DFT results

With DFT (PBE), we obtain for Ag2TaSbO6 (R-3) a lattice parameter a of 5.557 angstrom, a lattice parameter c of 13.84 angstrom, a mass density of 8.271 g cm⁻³, an average nearest-neighbor distance of 2.089 angstrom, a min. Sb–1NN distance of 2.011 angstrom and a largest Sb–ligand distance in the first coordination shell of 2.011 angstrom.
Calculations on tetragonal C<sub>2</sub>InLa<sub>6</sub>Zn (P4/mmm) with DFT (PBEsol) yield a lattice parameter a of 5.146 angstrom, a lattice parameter c of 10.25 angstrom, a mass density of 6.346 g cm⁻³ and an average nearest-neighbor distance of 2.779 angstrom.
With DFT (PBEsol), we obtain for tetragonal Fe<sub>2</sub>MnNi<sub>9</sub> (P4/mmm) a lattice parameter a of 3.496 angstrom, a lattice parameter c of 10.49 angstrom, a mass density of 8.997 g cm⁻³, an average nearest-neighbor distance of 2.457 angstrom, a min. Mn–1NN distance of 2.472 angstrom and a largest Mn–ligand distance in the first coordination shell of 2.496 angstrom.
Measurements on Ir2Si (Pnma) at ambient pressure find a density of 17.066 g/cm³ (X-ray). Calculations on Ir2Si (P63/mmc) (at 10 GPa) with DFT (r2SCAN) yield a lattice parameter a of 4.127 angstrom, a lattice parameter c of 5.388 angstrom, a mass density of 17.24 g cm⁻³, an average nearest-neighbor distance of 2.487 angstrom, a min. Si–1NN distance of 2.383 angstrom and a largest Si–ligand distance in the first coordination shell of 2.383 angstrom.
With DFT (PBEsol), we obtain for a nanosheet of ordered Hf<sub>0.5</sub>Zr<sub>0.5</sub>Se<sub>2</sub> a lattice parameter a of 3.723 angstrom, a cell length b of 6.447 angstrom, an average nearest-neighbor distance of 2.660 angstrom and a thickness d from the bottommost to the topmost atom of 3.158 angstrom.
With DFT (PBE), we obtain for monoclinic As<sub>3</sub>CoFe<sub>2</sub> (Pm) a lattice parameter a of 5.319 angstrom, a cell length b of 3.402 angstrom, a lattice parameter c of 17.78 angstrom and an angle between the a and c axes of the conventional cell of 90.40 deg.
Calculations on monoclinic Al<sub>4</sub>Cu<sub>3</sub>LiO<sub>8</sub> (C2) ((010) biaxial strain, ε = -1%) with DFT (PBEsol) yield a lattice parameter a of 7.374 angstrom, a cell length b of 7.653 angstrom, a lattice parameter c of 6.330 angstrom, a mass density of 4.030 g cm⁻³, an average nearest-neighbor distance of 1.799 angstrom and a min. Cu–1NN distance of 1.888 angstrom.
With DFT (PBE), we obtain for monoclinic Al<sub>3</sub>As<sub>4</sub>Ga<sub>3</sub>Sb<sub>2</sub> (Cm) a lattice parameter a of 7.222 angstrom, a cell length b of 12.51 angstrom, a lattice parameter c of 7.221 angstrom, a mass density of 4.501 g cm⁻³, an average nearest-neighbor distance of 2.514 angstrom and an angle between the a and c axes of the conventional cell of 109.5 deg.